gas-phase reaction H2O + Si(OH)3(Si(OH)3) → SiH(OH)3 + Si(OH)4, second reactant: a molecular model of an oxygen vacancy, which is an Si-Si bond; surface modeled: silica
functional: transition-state theory with Eckart tunneling on CCSD(T)//ωB97X-D3(BJ)
remark: not checked against measurements
log10 of the high-pressure-limit rate constant (cm³ molecule⁻¹ s⁻¹) at 100 °C: -33.1
log10 of the high-pressure-limit rate constant (cm³ molecule⁻¹ s⁻¹) at 200 °C: -29.1
log10 of the high-pressure-limit rate constant (cm³ molecule⁻¹ s⁻¹) at 300 °C: -26.5
log10 of the high-pressure-limit rate constant (cm³ molecule⁻¹ s⁻¹) at 400 °C: -24.6

gas-phase reaction Al(CH3)3 + Si(OH)3(Si(OH)3) → Al(Si(OH)3)(CH3)2 + Si(OH)3(CH3), second reactant: a molecular model of an oxygen vacancy, which is an Si-Si bond; surface modeled: silica
functional: transition-state theory with Eckart tunneling on PW6B95-D3(BJ)//ωB97X-D3(BJ)
remark: not checked against measurements; the pair has a much lower bound form, so the molecule may stay on the site instead; another of the model's groups binds in the highest saddle, which may lie too low
log10 of the high-pressure-limit rate constant (cm³ molecule⁻¹ s⁻¹) at 100 °C: -23.7
log10 of the high-pressure-limit rate constant (cm³ molecule⁻¹ s⁻¹) at 200 °C: -22.1
log10 of the high-pressure-limit rate constant (cm³ molecule⁻¹ s⁻¹) at 300 °C: -21.0
log10 of the high-pressure-limit rate constant (cm³ molecule⁻¹ s⁻¹) at 400 °C: -20.2

gas-phase reaction MoOF4 + cyclo[NHSiH2NHSiH2] → MoO(NHSiH2NHSiH2F)F3, second reactant: a molecular model of a silazane ring of two Si; surface modeled: silicon nitride
functional: transition-state theory with Eckart tunneling on CCSD(T)//ωB97X-D3(BJ)
remark: not checked against measurements; a structure keeps a stray imaginary mode; overstated, as the saddle lies below the reactants; its basis overbinds saddles with such heavy atoms, so the barrier is probably too low
log10 of the high-pressure-limit rate constant (cm³ molecule⁻¹ s⁻¹) at 100 °C: -9.6
log10 of the high-pressure-limit rate constant (cm³ molecule⁻¹ s⁻¹) at 200 °C: -10.2
log10 of the high-pressure-limit rate constant (cm³ molecule⁻¹ s⁻¹) at 300 °C: -10.9
log10 of the high-pressure-limit rate constant (cm³ molecule⁻¹ s⁻¹) at 400 °C: -11.5

silyl-transfer reaction PtCl2(CO)2 + SiH4 → Pt(SiH3)Cl(CO)2 + HCl in the gas phase
functional: transition-state theory with Eckart tunneling on ωB97M-V//ωB97X-D3(BJ)
remark: not checked against measurements
log10 of the high-pressure-limit rate constant (cm³ molecule⁻¹ s⁻¹) at 100 °C: -28.2
log10 of the high-pressure-limit rate constant (cm³ molecule⁻¹ s⁻¹) at 200 °C: -25.0
log10 of the high-pressure-limit rate constant (cm³ molecule⁻¹ s⁻¹) at 300 °C: -22.9
log10 of the high-pressure-limit rate constant (cm³ molecule⁻¹ s⁻¹) at 400 °C: -21.3

ligand redistribution B(CH3)3(g) + Zn(C2H5)2(g) → B(CH2CH3)(CH3)2(g) + Zn(C2H5)(CH3)(g)
functional: transition-state theory with Eckart tunneling on PW6B95-D3(BJ)//ωB97X-D3(BJ)
remark: not checked against measurements
log10 of the high-pressure-limit rate constant (cm³ molecule⁻¹ s⁻¹) at 100 °C: -18.7
log10 of the high-pressure-limit rate constant (cm³ molecule⁻¹ s⁻¹) at 200 °C: -18.1
log10 of the high-pressure-limit rate constant (cm³ molecule⁻¹ s⁻¹) at 300 °C: -17.7
log10 of the high-pressure-limit rate constant (cm³ molecule⁻¹ s⁻¹) at 400 °C: -17.3

the gas-phase oxidative addition PtCl2(CO)2 + H2O → PtH(OH)Cl2(CO)2
functional: transition-state theory with Eckart tunneling on PW6B95-D3(BJ)//ωB97X-D3(BJ)
remark: the same calculation in ωB97M-V missed its lab check on rates; may be far slower at low pressure
log10 of the high-pressure-limit rate constant (cm³ molecule⁻¹ s⁻¹) at 100 °C: -51.2
log10 of the high-pressure-limit rate constant (cm³ molecule⁻¹ s⁻¹) at 200 °C: -43.3
log10 of the high-pressure-limit rate constant (cm³ molecule⁻¹ s⁻¹) at 300 °C: -38.0
log10 of the high-pressure-limit rate constant (cm³ molecule⁻¹ s⁻¹) at 400 °C: -34.3

gas-phase abstraction Rh(cod)Cp + H → Rh(cyclo[CH2CH2CHCHCH2CHCHCH])Cp + H2, cod: 1,5-cyclooctadiene
functional: transition-state theory with Eckart tunneling on ωB97M-V//ωB97X-D3(BJ)
remark: not checked against measurements
log10 of the high-pressure-limit rate constant (cm³ molecule⁻¹ s⁻¹) at 100 °C: -13.0
log10 of the high-pressure-limit rate constant (cm³ molecule⁻¹ s⁻¹) at 200 °C: -12.5
log10 of the high-pressure-limit rate constant (cm³ molecule⁻¹ s⁻¹) at 300 °C: -12.2
log10 of the high-pressure-limit rate constant (cm³ molecule⁻¹ s⁻¹) at 400 °C: -11.9

gas-phase abstraction Ni(tmeda)Cl2 + H → Ni(CH3N(CH2)CH2CH2N(CH3)CH3)Cl2 + H2, tmeda: tetramethylethylenediamine
functional: transition-state theory with Eckart tunneling on PW6B95-D3(BJ)//ωB97X-D3(BJ)
remark: not checked against measurements; spin-contaminated
log10 of the high-pressure-limit rate constant (cm³ molecule⁻¹ s⁻¹) at 100 °C: -17.2
log10 of the high-pressure-limit rate constant (cm³ molecule⁻¹ s⁻¹) at 200 °C: -16.1
log10 of the high-pressure-limit rate constant (cm³ molecule⁻¹ s⁻¹) at 300 °C: -15.4
log10 of the high-pressure-limit rate constant (cm³ molecule⁻¹ s⁻¹) at 400 °C: -14.8

gas-phase protolysis SiH3N(CH3)2 + CH3OH → SiH2(N(CH3)2)(OCH3) + H2
functional: transition-state theory with Eckart tunneling on r²SCAN-D4//ωB97X-D3(BJ)
remark: the same calculation in ωB97M-V missed its lab check on rates
log10 of the high-pressure-limit rate constant (cm³ molecule⁻¹ s⁻¹) at 100 °C: -28.2
log10 of the high-pressure-limit rate constant (cm³ molecule⁻¹ s⁻¹) at 200 °C: -25.5
log10 of the high-pressure-limit rate constant (cm³ molecule⁻¹ s⁻¹) at 300 °C: -23.6
log10 of the high-pressure-limit rate constant (cm³ molecule⁻¹ s⁻¹) at 400 °C: -22.3

homogeneous gas reaction SiH2I2 + H → SiH2I + HI (abstraction by H)
functional: transition-state theory with Eckart tunneling on r²SCAN-D4//ωB97X-D3(BJ)
log10 of the high-pressure-limit rate constant (cm³ molecule⁻¹ s⁻¹) at 100 °C: -9.6
log10 of the high-pressure-limit rate constant (cm³ molecule⁻¹ s⁻¹) at 200 °C: -9.7
log10 of the high-pressure-limit rate constant (cm³ molecule⁻¹ s⁻¹) at 300 °C: -9.7
log10 of the high-pressure-limit rate constant (cm³ molecule⁻¹ s⁻¹) at 400 °C: -9.8

gas-phase protolysis Rh(EtCp)(CO)2 + HI → RhI(CO)2 + EtCpH, EtCpH: 1-ethylcyclopentadiene
functional: transition-state theory with Eckart tunneling on PBE0-D3(BJ)//ωB97X-D3(BJ)
remark: the same calculation in ωB97M-V missed its lab check on rates
log10 of the high-pressure-limit rate constant (cm³ molecule⁻¹ s⁻¹) at 100 °C: -22.1
log10 of the high-pressure-limit rate constant (cm³ molecule⁻¹ s⁻¹) at 200 °C: -20.3
log10 of the high-pressure-limit rate constant (cm³ molecule⁻¹ s⁻¹) at 300 °C: -19.2
log10 of the high-pressure-limit rate constant (cm³ molecule⁻¹ s⁻¹) at 400 °C: -18.3

gas-phase oxidative addition Rh(acac) + N2H4 → Rh(acac)(NH2)2, acac: acetylacetonate
functional: transition-state theory with Eckart tunneling on ωB97M-V//ωB97X-D3(BJ)
remark: this method missed its lab check on rates; a ground state's spin is unsure; may be far slower at low pressure
log10 of the high-pressure-limit rate constant (cm³ molecule⁻¹ s⁻¹) at 100 °C: -17.5
log10 of the high-pressure-limit rate constant (cm³ molecule⁻¹ s⁻¹) at 200 °C: -16.9
log10 of the high-pressure-limit rate constant (cm³ molecule⁻¹ s⁻¹) at 300 °C: -16.4
log10 of the high-pressure-limit rate constant (cm³ molecule⁻¹ s⁻¹) at 400 °C: -16.0

silyl-transfer reaction Al(CH3)2Cl + SiH4 → Al(SiH3)(CH3)Cl + CH4 in the gas phase
functional: transition-state theory with Eckart tunneling on r²SCAN-D4//ωB97X-D3(BJ)
remark: not checked against measurements
log10 of the high-pressure-limit rate constant (cm³ molecule⁻¹ s⁻¹) at 100 °C: -28.9
log10 of the high-pressure-limit rate constant (cm³ molecule⁻¹ s⁻¹) at 200 °C: -25.6
log10 of the high-pressure-limit rate constant (cm³ molecule⁻¹ s⁻¹) at 300 °C: -23.4
log10 of the high-pressure-limit rate constant (cm³ molecule⁻¹ s⁻¹) at 400 °C: -21.7

gas-phase silylation Ru(dmpd)2 + SiH4 → Ru(SiH3)(dmpd) + Hdmpd, Hdmpd: 2,4-dimethyl-1,3-pentadiene, dmpd: 2,4-dimethylpentadienyl
functional: transition-state theory with Eckart tunneling on PBE0-D3(BJ)//ωB97X-D3(BJ)
remark: not checked against measurements; in ωB97M-V at 300 °C it's limited by the products' separation, so only an upper bound; part of the path wasn't followed, so the barrier may be higher
log10 of the high-pressure-limit rate constant (cm³ molecule⁻¹ s⁻¹) at 100 °C: -29.8
log10 of the high-pressure-limit rate constant (cm³ molecule⁻¹ s⁻¹) at 200 °C: -24.4
log10 of the high-pressure-limit rate constant (cm³ molecule⁻¹ s⁻¹) at 300 °C: -20.9
log10 of the high-pressure-limit rate constant (cm³ molecule⁻¹ s⁻¹) at 400 °C: -18.5

gas-phase abstraction Ru(EtCp)(dmpd) + H → Ru(CH3C(CH2)CHC(CH2)CH2)(EtCp) + H2, dmpd: 2,4-dimethylpentadienyl
functional: transition-state theory with Eckart tunneling on ωB97M-V//ωB97X-D3(BJ)
remark: not checked against measurements
log10 of the high-pressure-limit rate constant (cm³ molecule⁻¹ s⁻¹) at 100 °C: -14.6
log10 of the high-pressure-limit rate constant (cm³ molecule⁻¹ s⁻¹) at 200 °C: -13.9
log10 of the high-pressure-limit rate constant (cm³ molecule⁻¹ s⁻¹) at 300 °C: -13.3
log10 of the high-pressure-limit rate constant (cm³ molecule⁻¹ s⁻¹) at 400 °C: -12.9

gas-phase protolysis Pt(MeCp)(CH3)3 + HI → Pt(MeCp)(CH3)2I + CH4
functional: transition-state theory with Eckart tunneling on PBE0-D3(BJ)//ωB97X-D3(BJ)
remark: the same calculation in ωB97M-V missed its lab check on rates
log10 of the high-pressure-limit rate constant (cm³ molecule⁻¹ s⁻¹) at 100 °C: -24.3
log10 of the high-pressure-limit rate constant (cm³ molecule⁻¹ s⁻¹) at 200 °C: -22.2
log10 of the high-pressure-limit rate constant (cm³ molecule⁻¹ s⁻¹) at 300 °C: -20.8
log10 of the high-pressure-limit rate constant (cm³ molecule⁻¹ s⁻¹) at 400 °C: -19.8